Computed values

Crystal; System; Theory; Remark; Result
polar orthorhombic (Pca21) HfO2 with Ca on 3.12% of the cation sites and W on 3.12% of the cation sites; stress-free, one quasi-random Hf30CaWO64 cell, uniform polarization reversal with the polar and spacer layers swapping roles; r²SCAN+rVV10; another path to the same state is lower; "VTS per cation 35.35 Å³; calculated band gap (at the transition state) 3.32 eV"
polar o-ZrO2 co-doped with cation-site La (3.12%) and anion-site H (1.56%); relaxed lattice parameters and positions (zero stress), one Zr31LaO63H SQS, no configurational averaging; r²SCAN+rVV10; -; "volume per cation site 34.20 Å³; mean polar off-site displacement of the anion sublattice from fluorite 0.284 Å"
planar-constrained hexagonal h-AlN with 8.33% of the cations replaced by Ca and 8.33% by Zr; epitaxially strained to the (0001) plane of the wurtzite phase at -3% biaxial strain, single Al40Ca4Zr4N48 SQS; r²SCAN+rVV10; -; "volume per cation site 21.17 Å³; c/a 1.625; average in-plane normal stress, (σ1 + σ2)/2, tension positive -34.1 GPa"
zb-ZnO:Co with Co on 16.7% of cation sites; relaxed lattice parameters and positions (zero stress), one Zn40Co8O48 SQS, no configurational averaging; r²SCAN+rVV10; an electronic state is unsure; "volume per cation site 23.37 Å³; M_tot per cell (spin only, FM start) 24.2 μ_B"
Pca2₁ ZrO2 with Y on 6.25% and Nb on 6.25% of the cation sites; epitaxial constraint: polar phase (001), biaxial strain +2%, orientation of lowest energy for this phase, 1 SQS, Zr28Y2Nb2O64; r²SCAN+rVV10; -; "volume per cation site 34.85 Å³; average in-plane normal stress, (σ1 + σ2)/2, tension positive 5.9 GPa"
Sr-substituted Pbca Hf0.5Zr0.5O2 (antipolar orthorhombic), Sr/(all cations) = 3.12%, compensating O vacancy site fraction = 1.56%; epitaxial constraint: polar phase (111), biaxial strain -2%, orientation of lowest energy for this phase, 1 SQS, Zr16Hf15SrO63; r²SCAN+rVV10; -; "volume per cation site 32.90 Å³; average in-plane normal stress, (σ1 + σ2)/2, tension positive -6.9 GPa"
layered hexagonal phase of ZnO with a calcium cation fraction of 8.33%, constrained to stay flat; epitaxially strained to the (0001) plane of the wurtzite phase at +1% biaxial strain, single Zn44Ca4O48 SQS; r²SCAN+rVV10; -; "volume per cation site 22.55 Å³; c/a 1.444; average in-plane normal stress, (σ1 + σ2)/2, tension positive -14.2 GPa"
GaN (wurtzite), Cr content 8.33% of cation sites; relaxed lattice parameters and positions (zero stress), one Ga44Cr4N48 SQS, no configurational averaging; r²SCAN+rVV10; -; "volume per cation site 22.70 Å³; c/a 1.625; average internal cell parameter u, in units of c 0.3770; M_tot per cell (spin only, FM start) 12 μ_B"
wurtzite-structure AlN containing 8.33 at.% boron and 8.33 at.% lanthanum relative to total cations; zero external stress, single Al40B4La4N48 SQS cell, concerted ferroelectric switching via layered hexagonal geometry; r²SCAN+rVV10; -; "VTS per cation 21.06 Å³; ratio of lattice constants c/a at the transition state 1.286; calculated band gap (at the transition state) 2.50 eV"
nonpolar orthorhombic Pbcn polymorph of HfO2 at an Ti cation fraction of 12.5%; epitaxial constraint: polar phase (001), biaxial strain 0%, orientation of lowest energy for this phase, 1 SQS, Hf28Ti4O64; r²SCAN+rVV10; -; "volume per cation site 36.16 Å³; average in-plane normal stress, (σ1 + σ2)/2, tension positive 5.9 GPa"
non-centrosymmetric orthorhombic Pca21 ZrO2 co-substituted with N on 1.56% of the anion positions and F on 1.56% of the anion positions; zero stress, Zr32O62NF supercell, lowest-energy unconstrained polarization switching path found for 32 formula units; r²SCAN+rVV10; -; "VTS per cation 34.02 Å³; calculated band gap (at the transition state) 4.40 eV"
antipolar Pbca phase of ZrO2 with 3.12% cation-site Y and 1.56% anion-site Cl substitution; relaxed lattice parameters and positions (zero stress), one Zr31YO63Cl SQS, no configurational averaging; r²SCAN+rVV10; -; volume per cation site 34.11 Å³
Pca2₁ Hf0.5Zr0.5O2:N (3.12% anion-site substitution, 1.56% of O sites vacant for charge compensation); film orientation (001), biaxial strain 0%, one Hf16Zr16O61N2 SQS, switching path: uniform, polar ↔ spacer layer swap; r²SCAN+rVV10; -; "VTS per cation 33.66 Å³; calculated band gap (at the transition state) 3.53 eV"
Na/In co-doped rocksalt ZnO with 25% Na and 25% In on the cation sites; relaxed lattice parameters and positions (zero stress), one Zn24Na12In12O48 SQS, no configurational averaging; r²SCAN+rVV10; -; volume per cation site 21.71 Å³
Mg-doped polar orthorhombic Hf0.5Zr0.5O2 (Pca2₁) with Mg on 6.25% of cation sites and charge-compensating vacancies on 3.12% of O sites; (001) film biaxially strained by 0%, one Hf15Zr15Mg2O62 SQS, P reversal in 32 f.u., lowest path found, path unconstrained; r²SCAN+rVV10; -; "VTS per cation 33.37 Å³; calculated band gap (at the transition state) 4.58 eV"
Pca2₁ HfO2 with Sr on 3.12% and Mo on 3.12% of the cation sites; stress-free, one Hf30SrMoO64 SQS, most favourable unconstrained ferroelectric reversal path identified in a cell of 32 f.u.; r²SCAN+rVV10; -; "VTS per cation 33.50 Å³; calculated band gap (at the transition state) 2.64 eV"
zinc-blende-type GaN alloyed with Sr and Ge at cation fractions of 4.17% and 4.17%, respectively; relaxed lattice parameters and positions (zero stress), one Ga44Sr2Ge2N48 SQS, no configurational averaging; r²SCAN+rVV10; -; volume per cation site 23.22 Å³
Pca2₁ ZrO2 with Ba on 3.12% and Ta on 6.25% of the cation sites; stress-free, one Zr29Ta2BaO64 SQS, homogeneous ferroelectric reversal, oxygen shifting across the cation planes via the Pbcm phase; r²SCAN+rVV10; -; "VTS per cation 33.56 Å³; calculated band gap (at the transition state) 3.91 eV"
La-doped rocksalt Zn0.67Mg0.33O with La on 4.17% of cation sites and charge-compensating cation vacancies on 2.08%; relaxed lattice parameters and positions (zero stress), one Zn29Mg16La2O48 SQS, no configurational averaging; r²SCAN+rVV10; -; volume per cation site 19.75 Å³
polar o-HfO2 co-doped with cation-site La (6.25%) and anion-site H (3.12%); stress-free, one Hf30La2O62H2 SQS, most favourable unconstrained ferroelectric reversal path identified in a cell of 32 f.u.; r²SCAN+rVV10; -; "VTS per cation 33.43 Å³; calculated band gap (at the transition state) 4.56 eV"
Zn-doped polar orthorhombic Hf0.5Zr0.5O2 (Pca2₁) with Zn on 3.12% of cation sites and charge-compensating vacancies on 1.56% of O sites; (111) film, εxx = εyy = +2%, single SQS cell (Zr16Hf15ZnO63); r²SCAN+rVV10; -; "volume per cation site 34.32 Å³; mean polar off-site displacement of the anion sublattice from fluorite 0.248 Å; average in-plane normal stress, (σ1 + σ2)/2, tension positive 6.7 GPa"
polar o-ZrO2 co-doped with cation-site Sc (6.25%) and anion-site H (3.12%); stress-free, one Zr30Sc2O62H2 SQS, homogeneous ferroelectric reversal, oxygen shifting across the cation planes via the Pbcm phase; r²SCAN+rVV10; -; "VTS per cation 33.03 Å³; calculated band gap (at the transition state) 4.52 eV"
ferroelectric orthorhombic (Pca2_1) HfO2 with 3.12% uncompensated oxygen vacancies (per O site); lattice-matched to the (001) plane of the polar phase at +2% biaxial strain, in its own lowest-energy orientation, Hf32O62 supercell; r²SCAN+rVV10; -; "volume per cation site 33.77 Å³; average in-plane normal stress, (σ1 + σ2)/2, tension positive 7.1 GPa"
antipolar orthorhombic (Pbca) Hf0.5Zr0.5O2 with Al on 12.5% of the cation sites and compensating vacancies on 3.12% of the O sites; clamped to the polar phase's (001) plane at +2% biaxial strain, in its own lowest orientation, one quasi-random Hf14Zr14Al4O62 cell; r²SCAN+rVV10; -; "volume per cation site 33.26 Å³; average in-plane normal stress, (σ1 + σ2)/2, tension positive 7.5 GPa"